Q: What does r2SCAN give for trigonal silver rubidium gallium fluoride AgRb2GaF6 (P-3m1, no. 164)?
A: The static k value is 5.

Task: estimate the PBEsol result for rhombohedral InAl5N4As2 (R3, no. 146).
Answer: static k value 13

Q: What does LDA give for rocksalt baria (Fm-3m, no. 225) (-1.2% equibiaxial strain in (001))?
A: The static k value is 128.
Measurements on unstrained BaO (rocksalt, Fm-3m) find a static permittivity of 34.

Task: estimate the PBEsol result for trigonal indium scandium molybdenum oxide InScMo2O8 (P-3m1, no. 164) (using the InAlMo2O8 cell parameters).
Answer: static k value 13

Task: estimate the PBEsol result for LaZrNO2 (I212121).
Answer: static k value 49

Q: What does PBEsol give for Cs2HfSe3 (Cmcm)?
A: The static k value is 12.

Q: What does PBEsol give for rhombohedral potassium yttrium bismuth oxide KY2BiO6 (R3, no. 146) (P = 8 GPa)?
A: The static k value is 11.

Task: estimate the PBEsol result for trigonal PbSiTeO6 (P312, no. 149) (using the PbGeTeO6 cell parameters).
Answer: static k value 21

Task: estimate the PBEsol result for PdTl2F6 (Fm-3m) (remark: doubtful: two programs disagree under PBEsol).
Answer: static k value 16

Q: What does PBEsol give for rhombohedral CsKBrI (R3m, no. 160) (ε_[0001] = +1%, uniaxial)?
A: The static k value is 6.

Task: estimate the PBEsol result for monoclinic aluminum orthoniobate (ε_[010] = +1.5%, uniaxial).
Answer: static k value 14
As measured, unstrained AlNbO4 (C2/m) has a static permittivity of 12 (ceramic, microwave frequency).

Q: What does PBEsol give for trigonal francium rubidium hydride FrRb2H3 (P-3m1, no. 164)?
A: The static k value is 10.